Simulation summary

r2SCAN+D3(BJ) run on Hf3S4Te2 (P-3m1), neutral Te vacancy, 36-atom cell finished: mean outward displacement of first-shell atoms from the defect site = -0.014 angstrom, largest displacement of a host atom = 0.061 angstrom
r2SCAN+D3(BJ) run on ordered HfS₁.₂₅Te₀.₇₅ (#6), neutral interstitial Hf, calculated in a cell of 24 atoms finished: largest displacement of a host atom = 0.180 angstrom
AM05 run on Hf₂ZrSnO₈ (hafnium zirconium tin oxide) (#111) finished: atomic volume = 11.1 Å³ per atom
r²SCAN run on Y₃PSb₂ (#12) finished: lattice parameter a = 7.346 angstrom, unit-cell parameter b = 4.244 angstrom, lattice parameter c = 10.54 angstrom, density ρ = 5.468 g/cm3, mean distance to the closest neighbouring atom = 2.984 angstrom, average distance from Sb to its 6 nearest neighbors = 3.075 angstrom
r²SCAN run on intermetallic Fe₄Co₅Al₃ (#44) finished: electronic DOS in a window of about ±0.4 eV centered on the Fermi energy = 0.514 states/eV per atom, spin polarisation in the vicinity of the Fermi level = -30.54 %, highest Gamma-point phonon wavenumber of the calculated cell = 377.8 1/cm, largest on-site spin moment = 2.922 Bohr magnetons, energy of mixing ΔE_mix (reference states: Fe₃Al and Co₃Al, both in space group Fm-3m) = -135.5 meV/atom
HSEsol run on Sr3Zn2Sn2 (Immm) finished: electronic DOS in a window of about ±0.4 eV centered on the Fermi energy = 0.364 states/eV per atom
LDA run on Ga₂Na₂O₂SSe (#6), neutral vacant Se site, supercell size: 32 atoms, reference: pure elements (remark: doubtful: it includes the strain energy of another functional's geometry) finished: formation energy = 2.62 eV
HISS run on intermetallic CaCu₂Ga₃ (#191) finished: electronic DOS in a window of about ±0.4 eV centered on the Fermi energy = 0.196 states/eV per atom